Computed values

| Crystal | Space group | Case | Functional | Result |
|---|---|---|---|---|
| HfZrSnS6 | #146 | - | HSE06+D3(BJ) | V/N 21.7 Å^3/atom |
| Pd2Ga3 | P-3m1 | - | optB88-vdW | DOS within ~0.2 eV of EF 0.245 states/eV per atom |
| BaSb2Al2O7 | #155 | uniaxially strained by -1.2% along [11-20] | DFT-r2SCAN | calculated lowest direct band-gap energy E_dir 3.976 eV |
| Zr2SSe3 | C2/m | - | rVV10 | calculated band gap Eg 0.33 eV |
| ordered Mg0.75Cd0.25O | #47 | uniaxially strained by -0.75% along [100] | DFT (LDA) | ε∞ (isotropic average) 3.864; orientationally averaged refractive index in the long-wavelength limit 1.966 |
| Al3P2As | Imm2 | - | DFT-HSE06 | calculated lowest direct band-gap energy E_dir 2.297 eV |
| HfRuCoGa | #216 | - | MACE-MPA-0 (machine-learned potential) | bulk modulus K 192 GPa |
| Sr3PdAs4 | #71 | -1.2% biaxial strain parallel to (001) | DFT-HSE06 | elastic strain energy 2.467 meV atom⁻¹; ⟨σ∥⟩ (tension positive) -1.210 GPa |